CrAl7 (space group Fm-3m) was studied in LDA, where its DOS within ~0.4 eV of E_F equals 0.526 states/eV per atom, its spin polarisation of the electronic states near the Fermi level equals -4.64 % and its max. atomic spin moment m_s equals 2.537 μ_B.